When Lu1 Nb1 O4 [P21, No. 4] is calculated with MACE-MPA-0 (machine-learned potential), the GH is 79.89 GPa, the Young's modulus E in the Hill approximation is 208.7 GPa, the νH is 0.306, the longitudinal wave velocity of the polycrystalline aggregate is 6.112 km s⁻¹, the polycrystalline shear wave velocity is 3.232 km s⁻¹ and the Debye temperature ΘD from the average sound velocity is 469.7 K.
When the (11-20) surface of C2 Si1 Ti1 [P3m1, No. 156] (slab thickness = 4.9 Å) is calculated with PW91 (remark: doubtful: it includes the strain energy of another functional's geometry), the E_surf is 2.02 J/m^2.
When Al2 Ga1 In1 O6 [R3, No. 146] is calculated with GGA-PBE, the polycrystalline shear wave velocity is 4.133 km s⁻¹ and the Debye temperature ΘD from the average sound velocity is 634.7 K.
We ran MACE-MPA-0 (machine-learned potential) on Na3AgGe2S6 [P1] and found that its K0 is 30 GPa.
When O replacing N (ON) (next to 3 Hf and 3 Zr) in C1 Hf2 N3 Zr2 [R3m, No. 160] (16.7% O doping) is calculated with GGA-PBE, the electronic density of states near the Fermi level (within about 0.4 eV) is 0.316 states/eV per atom.
We ran GGA-PBEsol on a (100) film of WMoGe2Si2 (about 8 Å thick (on the ordered crystal's own axes), with Hf for the outermost Ge) and found that its electronic density of states near the Fermi level (within about 0.2 eV) is 0.675 states/eV per atom.
When N substituting for C in Ta2GaC MAX phase [P63/mmc] (1 in 8) is calculated with LAK, the electronic density of states near the Fermi level (within about 0.4 eV) is 0.329 states/eV per atom.
When Hg replacing Ga (HgGa) (next to 1 Ga and 3 Se) in Ga3 In1 S1 Se3 [P3m1, No. 156] (8.33% Hg doping) is calculated with DFT-LDA (remark: doubtful), the net magnetic moment of the simulation cell (spin only) is 0.000 Bohr magnetons and the largest atomic spin magnetic moment is 0.000 Bohr magnetons.